First-principles data

1. NaBaH3 (space group I4/mcm, no. 140): G₀W₀@r²SCAN, before the exciton calculated G₀W₀ quasiparticle gap (excitonic effects neglected) 4.37 eV